According to r2SCAN, Zr5Si2Te2 [Cmce] has a formation energy of -0.98 eV/atom.
According to r2SCAN, Pd$_3$MnGe$_2$ [Pnma] has a formation energy of -0.47 eV/atom.
At the r2SCAN level, ZrSc$_7$B$_{16}$ [P6/mmm] shows a formation energy of -0.93 eV/atom.
At the rev-vdW-DF2 level, AgTbTe$_2$ [P-42$_1$m] shows a formation energy of -0.91 eV/atom.
According to r2SCAN, WNbTiBi$_5$O$_{15}$ [Cc] has a formation energy of -2.05 eV/atom.
According to r2SCAN, GaInAsP [R3m] has a formation energy of -0.36 eV/atom.
At the r2SCAN level, pyrochlore In$_2$Mn$_2$O$_7$ shows a formation energy of -1.95 eV/atom.
According to r2SCAN, Zn$_5$Ti$_2$Ge [Pbam] has a formation energy of -0.33 eV/atom.
According to r2SCAN, MgZr8 [Cmcm] has a formation energy of 0.04 eV/atom.
According to r2SCAN, ScBa$_2$LiO$_4$ [P4/mmm] has a formation energy of -2.92 eV/atom.
At the HSEsol level, Ag3PO4 [P-43n] shows a formation energy of -1.17 eV/atom. Experiment gives it a formation enthalpy of -1.302 eV/atom (298 K).
According to r2SCAN, HgGd$_2$S$_4$ [I-42d] has a formation energy of -1.70 eV/atom.